First-principles data

1. GeO2 (P43212), (100) surface, 7.5 Å film: vdW-DF-cx electron affinity (EA) 5.25 eV
2. ordered HgS0.5Se0.5 (P3m1, #156), (11-20) slab, 4.3 Å slab: GGA-PBE electron affinity (EA) 3.76 eV
3. GaAlNAs (R3m, #160), (11-20) slab, 3.5 Å slab: DFT-LDA electron affinity (EA) 3.52 eV
4. rock-salt ZnO (Fm-3m, #225), (110) slab, 6.1 Å slab: GGA-PBE electron affinity (EA) 5.21 eV; vs experiment: ZnO (P63mc): electron affinity 4.17 eV
5. ordered Mg0.25Zn0.75O (R3m, #160), (11-20) slab, 8.1 Å slab: GGA-PBEsol electron affinity (EA) 4.16 eV
6. LiSi2N3 (Cmc21, #36), (110) slab, 9.1 Å slab: HSE06@PBE electron affinity (EA) 1.42 eV
7. CuP2 (P21/c, #14), (001) slab, 13.7 Å slab: GGA-PBE electron affinity (EA) 5.23 eV
8. GaS (R-3m), sheet, 3 layers: HSE06@PBE electron affinity (EA) 3.55 eV
9. rhombohedral GaF3, (10-10) slab, 4.3 Å slab: GGA-PBEsol electron affinity (EA) 5.67 eV
10. ordered Ge0.5Si0.5O2 (P-421m, #113), (100) slab, 8.7 Å slab: GGA-PBE electron affinity (EA) 5.58 eV
11. ScInN2 (P4/mmm), (110) surface, 9.1 Å film: GGA-PBE electron affinity (EA) 3.66 eV
12. Al2NP (P3m1, #156), (11-20) slab, 5.2 Å slab: GGA-PBEsol electron affinity (EA) 4.06 eV
13. ordered In0.25Ga0.75Te0.5Se0.25S0.25, free-standing 2D crystal: HSE (remark: doubtful) electron affinity (EA) 3.92 eV
14. W2MoS4Se2 (Cm, #8), free-standing 2D crystal, 2-layer-thick film: HSE06@PBE (remark: doubtful) electron affinity (EA) 3.58 eV
15. ordered In0.5Ga0.5S0.5Se0.5 (P3m1, #156), free-standing 2D crystal, 1L: PBE+D3(BJ) electron affinity (EA) 4.50 eV
16. Cu2CdTiS4 (I-42m, #121), (100) slab, 10.9 Å slab: GGA-PBEsol electron affinity (EA) 5.55 eV
17. ordered Cd0.5Hg0.5Cl2 (C2/m, #12), free-standing 2D crystal, 1L: PBE+D3(BJ) electron affinity (EA) 4.93 eV
18. AlInGaPSb2 (C2221, #20), (110) slab, 5.7 Å slab: DFT-LDA electron affinity (EA) 3.92 eV
19. In2SeS (R3m), sheet, 1 layer: GGA-PBE (remark: doubtful) electron affinity (EA) 4.58 eV
20. YScN2 (P4/mmm, #123), (110) slab, 7.0 Å slab: GGA-PBEsol electron affinity (EA) 3.13 eV
21. WS3 (P4/ncc), sheet, 3 layers: HSE electron affinity (EA) 4.62 eV
22. GaBN2 (P3m1, #156), (11-20) slab, 8.6 Å slab: r²SCAN+rVV10 electron affinity (EA) 2.97 eV
23. cuprite Cu2O, (111) slab, 7.5 Å slab: GGA-PBE electron affinity (EA) 4.28 eV; vs experiment: Cu2O (cuprite, Pn-3m): electron affinity 3.1 eV (300 K, approximate)
24. ordered Hf0.5Ti0.5O2 (P21212, #18), (010) slab, 7.6 Å slab: GGA-PBEsol electron affinity (EA) 3.91 eV